{"compound": "Ti_ad on free-standing ML h-BN", "method": "r²SCAN+rVV10", "remark": "the electrons may not be bound; the conduction band edge is a weakly bound state; such values missed their lab check", "(-1/0) level's depth below the conduction band minimum [eV]": -0.15}